compound  symmetry  system  functional  remark  result
baddeleyite-type HfO2  -  As on the O site, on O bonded to 4 Hf at 2.20 Å on average, magnetization 0 μB per cell at charge +5 and 1 μB per cell at charge +4, not the lowest-energy form at charge +5  r2SCAN  it has rearranged away from the named sites; one charge is never the lowest (negative U); an unsure charge correction; the host also self-traps holes; such energies were too low in their lab check  Franck-Condon photoionization energy for hole release from charge +5 3.27 eV
(001)Si/SiO2 structure (model no. 3)  -  Si atom (bonded to 3 Si at 2.35 to 2.49 Å; 2.0 Å from the defect's centre; 7.8 Å into the Si from the interface) at a Si vacancy (charge 0; 8.8 Å into the Si from the interface) in a stack  r2SCAN ΔSCF on HSE06 geometries  atoms' shifts narrowly missed their lab check; one small model of the interface; the frozen core made Si's shifts 12% too large in test molecules; not converged with the cell's size  change in the same atom's Si 2p binding energy on introducing the defect -0.04 eV
Nb4N3  I4/mmm  Al migration by the vacancy mechanism, on Nb's site, paired with a vacancy of Nb  optB86b-vdW on r2SCAN geometries  not checked against measurements; activation energies built on it missed their lab check  migration energy in the (001) plane 3.33 eV; upper bound on the 3D migration barrier 4.13 eV; E_saddle,max (solute hops) − E_min (solute–vacancy pair) 1.78 eV
gaseous SeCl(NEtMe)⁻  -  doublet, in loosely held pieces, anion of: chloro(ethylmethylamido)selenium  ωB97X-D3(BJ)  -  q_Hirshfeld(Se) -0.17 e; q_Hirshfeld(Cl) -0.78 e; unpaired spin population on selenium from Hirshfeld analysis 0.55; unpaired spin population on chlorine from Hirshfeld analysis 0.00
splitting of Al(OH)3⁺ in vacuum into neutral Al(OH)2 and the OH cation  -  -  ωB97M-V//ωB97X-D3(BJ)  not checked against measurements  dissociation energy at 0 K 7.60 eV
gas-phase reaction Hf(nPr)4 → Hf(nPr)3 + nPr  -  -  PBE0-D3(BJ)  not checked against measurements  enthalpy of bond dissociation at 298 K 308.2 kJ mol⁻¹; ΔS(298 K, 1 bar) for the reaction 203 J/(mol K)
MFM capacitor at 0 V (ferroelectric: tetragonal P4mm BaTiO3 (001), both electrodes: V (001))  -  17 cation-containing layers, TiO2 facing the electrodes, body-centred cubic V strained into registry with the film, atomically abrupt, monodomain  PBEsol on r2SCAN+rVV10 geometries  not checked against measurements; the electrode is strained by up to 5.9%; carriers spilled into the film in r2SCAN+rVV10, so barriers and fields reflect a pinned band edge, not the interface  E_z in the film (+z along the out-of-plane polarization) -0.6 MV/cm
amorphous HfO2 film with TaN(001) top and bottom electrodes and 4.8 × 10¹⁴ cm⁻² of extra oxygen  -  O atom (bonded to 3 Hf at 2.00 to 2.13 Å; 2.4 Å from the defect's centre; 4.1 Å into the amorphous HfO2 from the electrode's outer plane) at interstitial O (2.2 Å into the amorphous HfO2 from the electrode's outer plane) in a stack  PBEsol ΔSCF on r2SCAN geometries  atoms' shifts narrowly missed their lab check; one small model of the interface; the stack has a lower, rebuilt form  change in the same atom's O 1s binding energy on introducing the defect -0.27 eV; O 1s core-level shift in the initial-state approximation, with respect to the same atom in the absence of the defect -0.26 eV; screening part of the defect-induced O 1s core-level shift (same atom, with vs. without the defect) -0.01 eV
Ga-doped antipolar orthorhombic Pbca Hf0.5Zr0.5O2 with 6.25% Ga on the cation sites and 1.56% charge-compensating O vacancies on the O sites  -  ε_xx = ε_yy = +3% referred to the polar phase's (111) plane, this phase's own lowest-energy orientation, one SQS realization, Hf15Zr15Ga2O63  r2SCAN+rVV10  not checked against measurements  ΔE relative to the m-phase film 40.3 meV per formula unit
addition reaction MoO2Cl2 + HCHO → Mo(HCOO)(OH)Cl2 in the gas phase  -  -  CCSD(T)//ωB97X-D3(BJ)  not checked against measurements; its basis overbinds saddles with such heavy atoms, so the barrier is probably too low  298 K enthalpy of the transition structure for elementary step 2 of 2 on the singlet PES relative to infinitely separated reactants 196.0 kJ mol⁻¹
wurtzite Al0.67Sc0.33N carrying Si on the cation sublattice at 2.08% site occupancy and C on the anion sublattice at 2.08% site occupancy  -  no applied stress, one SQS realization with cell contents Al31Sc16SiCN47  LDA  -  piezoelectrically stiffened longitudinal sound velocity along the c axis 8.56 km s⁻¹
single Cu atom on free-standing ML 1T-TiS2 with a top-bottom S vacancy pair at the shortest possible separation  -  -  rev-vdW-DF2 on r2SCAN+rVV10 geometries  not checked against measurements; the empty opening is metastable; assumes that the spin changes freely  through-sheet diffusion barrier from the deepest site 0.90 eV
a-TiO2 with a surface OH coverage of 4.1 per nm²  -  HfCl4 adsorbed on a full inhibitor layer of aniline (bound by aniline + OH* → C6H6N* + H2O; 2.7 per nm²), less one molecule per cell,, 1.46 nm² supercell  transition-state theory on rev-vdW-DF2//r2SCAN+rVV10  not checked against measurements; one patch of a glass that a learned potential made; with estimated vibrations  Arrhenius activation energy of molecular desorption at 250 °C 2.06 eV; lg(k_des/s⁻¹), molecular desorption, T = 150 °C -6.7; lg(k_des/s⁻¹), molecular desorption, T = 250 °C -2.0; lg(k_des/s⁻¹), molecular desorption, T = 350 °C 1.1
Au  Fm-3m, #225  unsupported 0.73-nm-thick nanosheet with (110) faces, made, 5-layer slab  RPBE on rescaled r2SCAN geometries  -  DOS at E_F 0.300 states/(eV atom)
bare AlN (10-10) substrate  -  C atom (bonded to H and 2 C; C-C 1.38 to 1.39 Å; one of 2 alike) of intact adsorbed pyridine, coverage 1.08 × 10¹⁴ cm⁻²  PBEsol ΔSCF on r2SCAN+rVV10 geometries  its lab check passed, but had no case like this; less sure, as electrons probably drifted into a level that the hole pulls down  BE(C 1s) relative to E_vac of the surface prior to adsorption (single-line experimental calibration) 290.93 eV
gaseous WCl(NH2)  -  name: amidochlorotungsten  ωB97M-V//ωB97X-D3(BJ)  the singlet is spin-contaminated, so the true gap may differ much; a ground state's spin is unsure  quintet-to-singlet electronic energy change 0.46 eV